According to r²SCAN+rVV10, SiCl4 adsorbed on α-cristobalite SiO2(101) with 4.9 F per nm² (coverage 0.61 per nm², intact) (remark: not checked against measurements) has an adsorbate binding energy E_b (more negative = stronger binding) of -0.37 eV.